Calculated properties

β-Ga2O3 (space group C2/m), Hf on Ga's site next to Li on Ga's site, charge 0, spin 1/2, on the Ga site with 6 O at a mean 2.00 Å and the Ga site with 6 O at a mean 2.00 Å, about C1 symmetry, nucleus: Li with 6 O at 1.98 to 2.15 Å, part of the defect, 2.13 Å from the atom with the most spin
functional: DD-PBE0 on HSE06 geometries
isotropic ⁷Li hyperfine coupling a: -1.56 MHz
axial ⁷Li hyperfine coupling b (A∥ = a + 2b): 2.61 MHz
quadrupole coupling eQVzz/h of ⁷Li: 0.14 MHz
net spin on the atom (in its Voronoi cell): -0.001 electrons